First-principles data

* Mn3Pt2Pd5 in P4/mmm: PBEsol mean atomic volume 14 A^3/atom
* K2In in P6/mmm: AM05 B0 11 GPa
* ZrRh6Au2 in Immm: PET-MAD-S 1.6 (machine-learned potential) mean atomic volume 15 A^3/atom
* Ga2AlP3 in Cm, Cm configuration, 44% heteroatomic pairs: PET-OMat-S (machine-learned potential) formation energy -0.5 eV per atom
* SrSb2O4 in R-3m: r2SCAN+D3(BJ) density ρ 5.193 g/cm3, mean nearest-neighbour (NN) spacing 2.084 Å, a 3.842 Å, c 29.66 Å, avg. 1NN shell distance (Sb site) 1.908 Å
* UMn2 in Imma: HSE06 theoretical bandgap energy 0.0 eV [lab value: UMn2 (MgCu2 type, Fd-3m): band gap 0 eV (metallic, no gap)]
* Ag4Ge2S4TeSe in Cm, +2% biaxial strain parallel to (001), zero out-of-plane strain: AM05 electron band mass 0.09 m_0
* Mg4ZnSeTe4 in Cm, +2.25% equibiaxial strain in (001): LDA theoretical lowest direct band-gap energy E_dir 1.804 eV